{"formula": "In3 Mo1 Zr4", "sg": "P4/mmm", "case": "neutral indium monovacancy (13-fold site), 32-atom simulation cell", "xc": "OFR2", "D(E) averaged from about 0.4 eV below to about 0.4 eV above EF [states/eV per atom]": 0.660}
{"formula": "Zr2Co6B", "sg": "Fm-3m", "case": "Cu substituting for Co, 1 in 24", "xc": "HSE", "remark": "doubtful: the cell isn't fully relaxed", "substitutional energy [eV]": 0.08}
{"formula": "Al3 Ni1 Ti2", "case": "(10-10)-oriented slab, film thickness ~9 Å, plane indexed on the ordered lattice, Cu replacing the outermost Al atoms", "xc": "HSE12", "remark": "doubtful", "vacuum work function [eV]": 3.89}
{"formula": "Sc2 Te4 Y1(001) slab", "sg": "C2/m", "case": "film 19.2 angstroms in thickness", "xc": "r²SCAN", "average distance from each atom to its closest neighbor [Å]": 2.869, "separation of the film's two opposite outermost atomic planes [Å]": 18.93, "smallest interatomic separation [Å]": 2.653}
{"formula": "Ag1 Br6 Fr2 Lu1", "sg": "I4/mmm", "case": "bromine-site iodine, substitution level 1/18", "xc": "PET-MAD-S 1.6 (machine-learned potential)", "substitutional energy [eV]": 0.64}
{"formula": "Rh2 Ru1 Ta1", "sg": "P4/mmm", "case": "ruthenium-site platinum, substitution level 1/8", "xc": "GGA-PBEsol", "substitutional energy [eV]": -1.05}
{"formula": "theta-CuGa₂", "xc": "DFT-LDA", "formation enthalpy [eV/atom]": -0.11}
{"formula": "tin disulfide", "case": "2D sheet", "xc": "r²SCAN", "a-axis length [Å]": 3.669, "vertical height h between the lowest and highest atoms [Å]": 2.925}